Calculated properties

Crystal, Symmetry, System, Functional, Remark, Computed smallest direct gap [eV], measured
LuY2O4Cl, P4/mmm, -, GGA-PBE, -, 2.209, -
monoclinic Mg₄HfSiO₈, "C2/m, #12", -, GGA-PBEsol, -, 3.495, -
tetragonal SiGeO₄, "I4₁md, #109", -, HSE06+D3(BJ)-ATM, -, 5.078, -
tetragonal In₂S₃, "I4₁/amd, #141", -0.5% (001) biaxial strain, LDA, -, 1.055, "unstrained In2S3 (β, I41/amd): smallest direct gap = 2.0 eV (300 K, optical)"
hexagonal SiSn, "P6₃mc, #186", under an applied pressure of 6 GPa, GGA-PBEsol, -, 0.524, -
rhombohedral Zn₂HfSiO₆, "R3, #146", -, GW (G0W0 from PBE), -, 5.504, -
orthorhombic BaSrHf₂O₆, "Amm2, #38", -, mBJ, -, 5.542, -
hexagonal Ga₃NO₃, "P6₃/m, #176", -1.2% (101̄0) biaxial strain, HSE06@PBE, -, 1.467, -
zinc-blende ZnS, F-43m, -, GW (G0W0 from PBE), -, 3.372, "band gap = 3.84 eV (β, zincblende)"
orthorhombic RbAuSe, "Cmcm, #63", +0.8% (100) biaxial strain, GW (G0W0 from PBEsol), -, 3.120, -
orthorhombic SrSc₂TiO₆, "Pmc2₁, #26", -, HSE, -, 3.922, -
tetragonal K₂CdF₂I₂, "P4/mmm, #123", -, HSE06@PBE, -, 3.730, -
trigonal LaAgOS, "P3m1, #156", uniaxially strained by +1.2% along [11̄00], GGA-PBEsol, doubtful: the gap is so narrow that the bands may be crossed or inverted, 0.029, -
monoclinic In₂GaSe₂S, "Cm, #8", +2.4% (100) biaxial strain, HSE06@PBE, -, 1.178, -
trigonal In₂PAs, "P3m1, #156", -, r²SCAN, -, 0.545, -
cubic Li₃NbS₄, "P4̄3m, #215", "ε_biax = +2.25% in the (001) plane, all other strains zero", GW (G0W0 from PBE), -, 5.403, -